{"compound": "FeV2O5 (iron vanadium oxide)", "space_group": "P-1, #2", "method": "r2SCAN+U", "volumetric mass density [g/cm3]": 4.05}
{"compound": "BaNiO2", "space_group": "P4/nmm", "method": "r2SCAN+U", "volumetric mass density [g/cm3]": 6.37}
{"compound": "Co4GeSi", "space_group": "P3m1, #156", "method": "r²SCAN", "volumetric mass density [g/cm3]": 8.47, "decomposition energy (negative if stable) [meV per atom]": 60, "cohesive energy (E_coh) [eV per atom]": 4.71, "density of states at the Fermi energy [per eV per atom]": 0.57}
{"compound": "AgPtSe2 (silver platinum selenide)", "space_group": "C2/m, #12", "method": "r2SCAN+rVV10", "volumetric mass density [g/cm3]": 9.49, "decomposition energy (negative if stable) [meV per atom]": 26, "cohesive energy (E_coh) [eV per atom]": 3.98, "density of states at the Fermi energy [per eV per atom]": 0.16}
{"compound": "SiTeS4", "space_group": "P1, #1", "method": "r2SCAN+rVV10", "volumetric mass density [g/cm3]": 2.82}
{"compound": "SnSi6 (tin silicide)", "space_group": "P-3m1, #164", "method": "r²SCAN", "volumetric mass density [g/cm3]": 3.19, "decomposition energy (negative if stable) [meV per atom]": 47, "cohesive energy (E_coh) [eV per atom]": 4.42, "density of states at the Fermi energy [per eV per atom]": 0.08}
{"compound": "CoP3 skutterudite", "observed": "density = 4.41 g/cm³ (skutterudite, 298 K, X-ray density)", "method": "r²SCAN", "volumetric mass density [g/cm3]": 4.44, "decomposition energy (negative if stable) [meV per atom]": -122, "cohesive energy (E_coh) [eV per atom]": 4.23, "density of states at the Fermi energy [per eV per atom]": 0.01}
{"compound": "BiNbO4 (bismuth niobium oxide)", "space_group": "Cc, #9", "observed": "BiNbO4 (phase not stated): density = 7.297 g/cm³ (from XRD lattice parameters)", "method": "r²SCAN", "volumetric mass density [g/cm3]": 5.44, "decomposition energy (negative if stable) [meV per atom]": 105, "cohesive energy (E_coh) [eV per atom]": 5.54}
{"compound": "MnHfN (manganese hafnium nitride)", "space_group": "P2_1/m, #11", "method": "r²SCAN", "volumetric mass density [g/cm3]": 10.92, "cohesive energy (E_coh) [eV per atom]": 6.01, "density of states at the Fermi energy [per eV per atom]": 0.328}
{"compound": "ScHfGe2N5", "space_group": "C2/m, #12", "method": "r²SCAN", "volumetric mass density [g/cm3]": 5.79, "cohesive energy (E_coh) [eV per atom]": 5.66}
{"compound": "Ca5La3Ni2Ti4N12", "space_group": "Amm2, #38", "method": "r²SCAN", "volumetric mass density [g/cm3]": 4.74, "decomposition energy (negative if stable) [meV per atom]": 29, "cohesive energy (E_coh) [eV per atom]": 5.57, "density of states at the Fermi energy [per eV per atom]": 0.15}
{"compound": "LaB2 (lanthanum boride)", "space_group": "P6/mmm, #191", "method": "r²SCAN", "volumetric mass density [g/cm3]": 6.42, "cohesive energy (E_coh) [eV per atom]": 5.70, "density of states at the Fermi energy [per eV per atom]": 0.587}
{"compound": "TiFeAs2", "space_group": "P-3m1", "method": "r²SCAN", "volumetric mass density [g/cm3]": 6.35, "decomposition energy (negative if stable) [meV per atom]": 13, "cohesive energy (E_coh) [eV per atom]": 4.34, "density of states at the Fermi energy [per eV per atom]": 0.48}
{"compound": "YInW2N6 (yttrium indium tungsten nitride)", "space_group": "P2_1/c, #14", "method": "r²SCAN", "volumetric mass density [g/cm3]": 7.40, "decomposition energy (negative if stable) [meV per atom]": 55, "cohesive energy (E_coh) [eV per atom]": 5.84}
{"compound": "LaYAl2O6 (lanthanum yttrium aluminum oxide)", "space_group": "Imm2, #44", "method": "r²SCAN", "volumetric mass density [g/cm3]": 5.94, "cohesive energy (E_coh) [eV per atom]": 6.83}
{"compound": "Nb-Mn-Co compound NbMnCo", "space_group": "Imma, #74", "method": "r²SCAN", "volumetric mass density [g/cm3]": 8.57, "cohesive energy (E_coh) [eV per atom]": 4.87, "density of states at the Fermi energy [per eV per atom]": 0.99}